Calculated properties

Task: estimate the PBE0-D3(BJ) result for the gas-phase reaction Pb(NH2)4 → Pb(NH2)3 + NH2 (remark: not checked against measurements).
Answer: DH_298 (bond dissociation enthalpy) 184.2 kJ mol⁻¹ and ΔS_rxn at 298 K and 1 bar 153 J/(mol K)

Q: What does r2SCAN-D4//PBE0-D3(BJ) give for the gas-phase reaction SnHI3 → SnI3 + H?
A: The DH_298 (bond dissociation enthalpy) is 246.9 kJ mol⁻¹.

Task: estimate the ωB97M(2)//PBE0-D3(BJ) result for the gas-phase reaction TeMe(OSiMe3) → TeMe + OSiMe3 (remark: not checked against measurements; spin-orbit coupling is treated only roughly).
Answer: DH_298 (bond dissociation enthalpy) 279.1 kJ mol⁻¹

Q: What does PBE0-D3(BJ) give for the gas-phase reaction InCl(OiPr)2 → InCl(OiPr) + OiPr (remark: not checked against measurements)?
A: The DH_298 (bond dissociation enthalpy) is 274.3 kJ mol⁻¹ and the ΔS_rxn at 298 K and 1 bar is 195 J/(mol K).

Q: What does r2SCAN-D4//PBE0-D3(BJ) give for the gas-phase reaction BiMe2(OSiMe3) → BiMe2 + OSiMe3 (remark: not checked against measurements)?
A: The DH_298 (bond dissociation enthalpy) is 306.4 kJ mol⁻¹.

Task: estimate the ωB97M-V//PBE0-D3(BJ) result for the gas-phase reaction Ge(NMe2)3(OiPr) → Ge(NMe2)3 + OiPr (remark: not checked against measurements).
Answer: DH_298 (bond dissociation enthalpy) 383.8 kJ mol⁻¹, reaction free energy at 298 K and 1 bar 326 kJ mol⁻¹, reaction free energy at 500 K and 1 bar 284 kJ mol⁻¹ and reaction free energy at 700 K and 1 bar 242 kJ mol⁻¹

Q: What does ωB97M(2)//PBE0-D3(BJ) give for the gas-phase reaction Ag(Me-amd) → Ag + Me-amd (Me-amd: N,N'-dimethylacetamidinato) (remark: not checked against measurements)?
A: The DH_298 (bond dissociation enthalpy) is 198.1 kJ mol⁻¹.

Task: estimate the ωB97M-V//PBE0-D3(BJ) result for the gas-phase reaction LaH3 → LaH2 + H (remark: not checked against measurements).
Answer: DH_298 (bond dissociation enthalpy) 298.8 kJ mol⁻¹, reaction free energy at 298 K and 1 bar 266 kJ mol⁻¹, reaction free energy at 500 K and 1 bar 244 kJ mol⁻¹ and reaction free energy at 700 K and 1 bar 221 kJ mol⁻¹